DFT results

Within r2SCAN+rVV10, monoclinic Tl3La2AcS6 (C2/m) is found to have a nearest neighbours (La–S) of 2.90 Å, a nearest neighbours (Ac–S) of 2.97 Å and a nearest neighbours (Tl–S) of 3.22 Å.

Within r²SCAN, YbOs2 (P63/mmc) is found to have a nearest neighbours (Os–Os) of 2.54 Å and a nearest neighbours (Yb–Os) of 3.08 Å.

Within r²SCAN, rhombohedral Ca2Pt3Si (R-3m) is found to have a nearest neighbours (Pt–Si) of 2.57 Å and a nearest neighbours (Ca–Pt) of 2.97 Å.

monoclinic AcIn2PuTe4 (P2/m) was studied in r2SCAN+rVV10, where its nearest neighbours (Pu–Te) equals 3.18 Å, its nearest neighbours (Ac–Te) equals 3.30 Å and its nearest neighbours (In–Te) equals 3.36 Å.

Within r2SCAN+rVV10, CsAg2BiCl6 (R3) is found to have a nearest neighbours (Ag–Cl) of 2.66 Å, a nearest neighbours (Bi–Cl) of 2.68 Å and a nearest neighbours (Cs–Cl) of 3.36 Å.

Within r²SCAN, trigonal Cs3PmSb2O6 (P-3m1) is found to have a nearest neighbours (Sb–O) of 1.94 Å, a nearest neighbours (Pm–O) of 2.37 Å and a nearest neighbours (Cs–O) of 3.17 Å.

B1 TlCl was studied in r2SCAN+rVV10, where its nearest neighbours (Tl–Cl) equals 3.18 Å.

Within r²SCAN, tetragonal Mg4In3 (I4/mmm) is found to have a nearest neighbours (Mg–In) of 3.01 Å.